Calculated properties

DFT-PBEsol run on Pb6C5 (space group C2/m), on the lattice of Sn6C5 finished: density of states within about 0.4 eV of the Fermi level = 0.349 states/eV per atom
PBE+D3(BJ) run on ReWS4 (space group P-3m1) (remark: doubtful) finished: density of states within about 0.4 eV of the Fermi level = 0.451 states/eV per atom
DFT-PBE run on ZrWGe4 (space group P2) finished: density of states within about 0.4 eV of the Fermi level = 0.351 states/eV per atom
TPSS run on PbSi2CGe2 (space group P3m1), on the lattice of SnSi2CGe2 finished: density of states within about 0.4 eV of the Fermi level = 0.193 states/eV per atom
DFT (LDA) run on SbVSe4 (space group P63/mmc), -3.6% biaxial strain in the (0001) plane finished: density of states within about 0.4 eV of the Fermi level = 0.621 states/eV per atom, spin polarisation near the Fermi level = 11.72 %, largest spin moment on one atom = 0.660 μB
GFN1-xTB (tight binding) run on Ge5C (space group P-62m), +2% biaxial strain in the (0001) plane finished: density of states within about 0.4 eV of the Fermi level = 0.102 states/eV per atom, energy relative to the unstrained cell = 8.780 meV/atom, mean in-plane stress, positive in tension = 3.349 GPa
rVV10 run on Sc2Ge3Te6 (space group R3m) finished: density of states within about 0.4 eV of the Fermi level = 0.252 states/eV per atom
DFT-PBEsol run on Hf2Zr3TiN6 (space group P3m1) finished: density of states within about 0.4 eV of the Fermi level = 0.334 states/eV per atom
DFT-PBEsol run on Cr4O5 (space group Cmcm) (remark: doubtful: the average over energy may be far from the value at the Fermi level itself, and can even change the other way) finished: density of states within about 0.4 eV of the Fermi level = 0.335 states/eV per atom, spin polarisation near the Fermi level = 58.19 %
PBE+D3(BJ) run on GaScBAs3 (space group P63mc) finished: density of states within about 0.4 eV of the Fermi level = 0.465 states/eV per atom
DFT-PBE run on Pd2TeSe3 (space group P21), -1% uniaxial strain along [001] finished: density of states within about 0.4 eV of the Fermi level = 0.562 states/eV per atom
DFT (LDA) run on CsKNO8Br (space group I-4m2) (remark: doubtful: the average over energy may be far from the value at the Fermi level itself, and can even change the other way) finished: density of states within about 0.4 eV of the Fermi level = 0.624 states/eV per atom
DFT (LDA) run on Co3Ni4Sn4 (space group P3m1) finished: density of states within about 0.4 eV of the Fermi level = 0.928 states/eV per atom, largest spin moment on one atom = 0.000 μB
DFT-PBEsol run on RbRu4O8 (space group I4/m), +1.2% biaxial strain in the (001) plane finished: density of states within about 0.4 eV of the Fermi level = 0.671 states/eV per atom, energy relative to the unstrained cell = 1.979 meV/atom, mean in-plane stress, positive in tension = 2.486 GPa
PBE+D3(BJ) run on CuSn2ZnO4 (space group P4/nmm), on the lattice of CdSn2ZnO4 (remark: doubtful) finished: density of states within about 0.4 eV of the Fermi level = 0.227 states/eV per atom, spin polarisation near the Fermi level = -8.79 %, largest spin moment on one atom = 0.170 μB
DFT (LDA) run on Re4Se5Te3 (space group P3m1), on the lattice of W4Se5Te3 finished: density of states within about 0.4 eV of the Fermi level = 0.826 states/eV per atom, spin polarisation near the Fermi level = 1.07 %
GFN1-xTB (tight binding) run on WNb2ReS8 (space group P-6m2) finished: density of states within about 0.4 eV of the Fermi level = 0.654 states/eV per atom
DFT-PBEsol run on Pt5Al3 (space group Pbam), +1.2% biaxial strain in the (001) plane finished: density of states within about 0.4 eV of the Fermi level = 0.270 states/eV per atom, energy relative to the unstrained cell = 3.232 meV/atom, mean in-plane stress, positive in tension = 2.960 GPa
rVV10 run on Ti2Si4C5 (space group R-3m) finished: density of states within about 0.4 eV of the Fermi level = 0.239 states/eV per atom
DFT (LDA) run on Zr3TiN4 (space group I4/mmm) finished: density of states within about 0.4 eV of the Fermi level = 0.396 states/eV per atom
DFT-PBE run on CuAl2O4 (space group Fd-3m) (remark: doubtful) finished: density of states within about 0.4 eV of the Fermi level = 0.451 states/eV per atom, spin polarisation near the Fermi level = -79.15 %
DFT-PBEsol run on ZrOs2 (space group P63/mmc), +2.4% biaxial strain in the (0001) plane finished: density of states within about 0.4 eV of the Fermi level = 0.942 states/eV per atom, energy relative to the unstrained cell = 24.99 meV/atom, mean in-plane stress, positive in tension = 9.322 GPa
DFT-PBE run on Rh5PtB6 (space group R32), +0.5% biaxial strain in the (0001) plane finished: density of states within about 0.4 eV of the Fermi level = 0.238 states/eV per atom
DFT-PBE run on Zr2CN (space group Imma) finished: density of states within about 0.4 eV of the Fermi level = 0.254 states/eV per atom, energy relative to the R-3m order = -0.361 meV/atom
DFT (LDA) run on Ta2Si4C3Ge3 (space group P3m1) finished: density of states within about 0.4 eV of the Fermi level = 0.381 states/eV per atom
DFT-PBEsol run on Ti2PdSi3 (space group C222), on the lattice of Ti2GeSi3 finished: density of states within about 0.4 eV of the Fermi level = 0.741 states/eV per atom
TPSS run on Li3Ni4NbO8 (space group C2/m), no spin finished: density of states within about 0.4 eV of the Fermi level = 0.378 states/eV per atom
RPBE run on Ni8In3Bi (space group P-6m2), at 6 GPa finished: density of states within about 0.4 eV of the Fermi level = 0.701 states/eV per atom
DFT-r2SCAN run on Pt8GeSi7 (space group Cm), on the lattice of Ni8GeSi7 finished: density of states within about 0.4 eV of the Fermi level = 0.199 states/eV per atom
DFT-r2SCAN run on Pt2GeSi (space group Cm) finished: density of states within about 0.4 eV of the Fermi level = 0.229 states/eV per atom
DFT-PBEsol run on MoCrB4 (space group P6/mmm), +2.25% uniaxial strain along [1-100], other dimensions held finished: density of states within about 0.4 eV of the Fermi level = 0.478 states/eV per atom, largest spin moment on one atom = 1.799 μB
AM05 run on Zr4Al3C6 (space group P63/mmc) finished: density of states within about 0.4 eV of the Fermi level = 0.097 states/eV per atom